## argutite (germanium(IV) oxide), Ni$_{\mathrm{Ge}}$ center, charge -1, spin 1/2, about D2h symmetry, nucleus: Ge with 6 O at 1.87 to 1.94 Å, 3.4 Å from the atom with the most spin, mean of 4 alike
hybrid DFT (HSE06) results
remark: the isotropic part lacks core polarization
principal ⁷³Ge hyperfine value (smallest in size): -1.37 MHz
principal ⁷³Ge hyperfine value (middle in size): -1.41 MHz
principal ⁷³Ge hyperfine value (largest in size): -1.57 MHz

## Ru(0001), with a quarter layer of O in hcp hollows (2×2), O atom (in a molecule with no bond to the surface; bonded to C and Si) of intact adsorbed SiMe3(OMe), coverage 0.99 per nm²
r2SCAN+rVV10 results
bond length O-C: 1.43 Å
bond length O-Si: 1.68 Å
height above the adsorbate-free surface's top heavy atom: 1.5 Å

## reconstructed a-Al$_{2}$O$_{3}$ surface with F, recoil ejection of AlF from the surface, kick along the outward normal to the group AlF as a whole with ligands that it shared with its neighbours, which has 3 Al-O and 1 F-Al bonds to the surface and whose Al lies 2.74 Å below the highest atom, 1.11 nm² cell at 0 K, one trajectory after a recoil of 20.1 eV, the departing fragment being the kicked atoms with any ligands that hung on them, less any that have broken away
r2SCAN molecular dynamics results
remark: a learned potential made the glass
rise of the departing fragment (at 57.46 fs): 3.54 Å
rise of the departing fragment (at 72.03 fs): 4.01 Å
rise of the departing fragment (at 97.56 fs): 4.52 Å
rise of the departing fragment (at 132.38 fs): 5.02 Å

## diamond (carbon), (V$_{\mathrm{C}}$ + Be$_{\mathrm{C}}$) complex, in its lowest form at each charge
HSEsol results
relaxation volume (charge -1, Fermi level at the valence band top): 0.6 Å³
relaxation volume (charge -1, Fermi level at the conduction band bottom): -0.2 Å³
slope of the formation energy with tensile biaxial strain in the (001) plane (charge -1, Fermi level at the valence band top, minimum over orientations): -44 meV/%
slope of the formation energy with tensile biaxial strain in the (001) plane (charge -1, Fermi level at the valence band top, maximum over orientations): -8 meV/%
slope of the formation energy with tensile strain under uniaxial stress along [110] (charge -1, Fermi level at the valence band top, minimum over orientations): -136 meV/%
slope of the formation energy with tensile strain under uniaxial stress along [110] (charge -1, Fermi level at the valence band top, maximum over orientations): 92 meV/%

## amorphous In-Zn oxide (In:Zn = 2:1), O atom (neighbours In at 2.08 Å (which has 6 O), In at 2.10 Å (5 O), In at 2.23 Å (3 O); 2.43 Å from the defect) at an O vacancy with one H 3.1 Å away (charge -1; as H on metal; the missing O was bonded to 3 In; the metals nearest to the vacant site are In at 1.5 Å, In at 2.1 Å, In at 2.4 Å, Zn at 2.4 Å and In at 3.6 Å)
LAK ΔSCF on r2SCAN geometries results
remark: not checked against measurements; a learned potential made the glass; it may ionize in a larger cell; metals trap two of the electrons, and in HSE06 such forms are almost never as stable as charge +1; includes a lasting rearrangement of the glass; without the cell's charged background, about 0.2 eV higher per unit of positive charge
core-level O 1s binding-energy shift (relative to its element's mean in the defect-free film): -0.68 eV

## (110) face of bare tantalum, ordered monolayer of the alkyne C8H6 (R-C≡CH → RCC* + ½ H2, R = phenyl), 3.72 molecules per nm², 2 per cell
rev-vdW-DF2 results
remark: not checked against measurements
reaction energy per molecule (from the uncoated surface and the gas, negative if favourable): -4.26 eV
reaction energy per area (from the uncoated surface and the gas, negative if favourable): -15.9 eV/nm²
work function of the uncoated surface: 4.99 eV

## layered hexagonal phase of AlN containing indium at 16.7% and lanthanum at 16.7% of the cation sites, constrained to stay flat, stress-free, one quasi-random Al32In8La8N48 cell
r2SCAN+rVV10 results
remark: not checked against measurements
lattice constant a: 3.495 Å
lattice constant c: 4.730 Å

## monoclinic hafnium(IV) oxide, (Ta$_{\mathrm{Hf}}$ + Sr$_{\mathrm{Hf}}$) complex, charge 0, spin 1/2, about C1 symmetry, nucleus: Hf with 7 O at 1.97 to 2.41 Å, 2.09 Å from the atom with the most spin
PBEsol on HSE06 geometries results
remark: the isotropic part lacks core polarization
isotropic ¹⁷⁷Hf hyperfine coupling a: -16.1 MHz
axial ¹⁷⁷Hf hyperfine coupling b (A∥ = a + 2b): -0.95 MHz